{"formula": "VRh3Pt12", "sg": "P4/mmm", "xc": "r2SCAN meta-GGA", "magnetisation [T]": 0.17, "spin polarisation at Fermi level [%]": -16}
{"formula": "TaV5Mn6", "sg": "Cmmm", "xc": "r2SCAN meta-GGA", "magnetisation [T]": 0.14, "spin polarisation at Fermi level [%]": 17}
{"formula": "Ba3ScAl2O8", "sg": "C2/m", "xc": "r2SCAN meta-GGA", "magnetisation [T]": 0.055}
{"formula": "Ni3FeSn2(PO4)6", "sg": "R3", "xc": "r2SCAN+U", "magnetisation [T]": 0.054, "spin polarisation at Fermi level [%]": 97}